Calculated properties

formula, symmetry, functional, ⟨q_Bader⟩(Na) [e], ⟨q_Bader⟩(Cd) [e], ⟨q_Bader⟩(Zn) [e], ⟨q_Bader⟩(O) [e]
sodium cadmium zinc oxide (Na2CdZn2O4), "C2/m, monoclinic", DFT (r2SCAN), 0.87, 1.22, 1.18, -1.33